Computed values

## MgCdZnS3 (space group R3m)
DFT (LDA) results
m_e*: 0.17 mₑ

## RbNaCdO2 (space group C2/m)
MVS results
m_e*: 0.33 mₑ

## CaCs2I4 (space group I4/mmm)
MS2 results
m_e*: 0.61 mₑ

## BaBrCaSb (space group R-3m)
DFT (LDA) results
m_e*: 0.65 mₑ

## Ba2YAuO6 (space group Fm-3m)
DFT-PBEsol results
remark: doubtful
m_e*: 0.48 mₑ

## KGeO6I (space group P312)
WC results
m_e*: 0.69 mₑ

## Ba2MgAlBO6 (space group R3m)
DFT-r2SCAN results
m_e*: 0.49 mₑ

## AlB4N5 (space group I-4m2)
TM results
m_e*: 0.50 mₑ

## AgCuGa2S3Te (space group Cm)
DFT-HSE06 results
m_e*: 0.16 mₑ

## Hg2Mg3O6Zn (space group Pm)
DFT-PBEsol results
remark: doubtful
m_e*: 0.35 mₑ

## Ba4SiGeTe8 (space group Pm)
PBEsol+D3(BJ) results
remark: doubtful
m_e*: 0.64 mₑ

## Al2Mg3Se6 (space group R3)
optB86b-vdW results
m_e*: 0.23 mₑ

## CaF4Tl2 (space group I4/mmm)
DFT (LDA) results
m_e*: 0.49 mₑ

## Al3Ba2InO8 (space group P3)
TASK results
m_e*: 0.62 mₑ

## CaHfK2S4 (space group P2/m)
optB86b-vdW results
m_e*: 0.56 mₑ

## LiOsPbTa (space group F-43m)
WC results
m_e*: 0.47 mₑ

## Cl2Se2Zr (space group C2/m)
rev-vdW-DF2 results
m_e*: 0.41 mₑ

## Li2SbSe2Te2Y (space group P2/m)
r2SCAN+D3(BJ)-ATM results
remark: doubtful
m_e*: 0.32 mₑ

## Au2MgSiSe2Te2 (space group C2)
TASK results
remark: doubtful
m_e*: 0.91 mₑ

## Al2SiTe (space group I-42d)
revTPSS results
remark: doubtful
m_e*: 0.32 mₑ

## HgMg2Se4Zn (space group I-42m)
mBEEF results
m_e*: 0.17 mₑ

## SrAl2O4 (space group P21/m)
vdW-DF results
m_e*: 0.42 mₑ

## As2CaMgNa2 (space group P-4m2)
DFT-r2SCAN results
m_e*: 0.17 mₑ

## BGa3P4 (space group Cm)
GAM results
remark: doubtful
m_e*: 0.35 mₑ

## AsLi2PZn2 (space group Cm)
DFT-r2SCAN results
remark: doubtful
m_e*: 0.21 mₑ

## B5N3P2 (space group Imm2)
mBEEF results
m_e*: 0.41 mₑ

## AlO4V (space group C2/m)
r2SCAN+rVV10 results
remark: doubtful
m_e*: 2.95 mₑ

## BrClCs2F4 (space group P2/m)
DFT (LDA) results
m_e*: 3.19 mₑ

## CsNa2RbS2 (space group P4mm)
DFT-PBEsol results
m_e*: 0.27 mₑ

## LiNa2SSe3Ta (space group Cm)
DFT-PBEsol results
m_e*: 1.64 mₑ

## C5Si3Ti2 (space group Imm2)
MVS results
m_e*: 0.50 mₑ

## ScBS3 (space group R-3c)
DFT-PBEsol results
m_e*: 0.79 mₑ